{"formula": "zinc-blende GaP", "sg": "F-43m", "case": "Te on P's site next to a vacancy of Ga, charge +1, spin 3/2, about C3v symmetry, nucleus: P with 4 Ga at 2.36 Å, 3.79 Å from the atom with the most spin, mean of 6 alike", "xc": "r2SCAN on HSE06 geometries", "remark": "the ground state is unsure; the isotropic part lacks core polarization", "³¹P isotropic hyperfine interaction a_iso [MHz]": 13.4, "dipolar ³¹P hyperfine coupling T (A∥ = A_iso + 2T) [MHz]": 6.55}